{"compound": "AgAuMn", "space_group": "#107", "system": "(110)-oriented surface, 4.7 Å slab", "method": "r²SCAN+rVV10", "work function [eV]": 4.41}